tetragonal Hf₂PtCu₃ (space group P4mm) by DFT-r2SCAN → bulk modulus B 160 GPa
InNb3S6 (space group P63/mcm) by DFT-r2SCAN → unscreened Drude plasma energy 2.25 eV, minimum unscreened plasma energy over polarizations 2.19 eV, lowest plasmon frequency 20.14 eV, absorptance averaged over the solar spectrum in the opaque limit 65 %, T_lum (film thickness 10 nm) 36 %, spectral extent of optical hyperbolicity 0.00 eV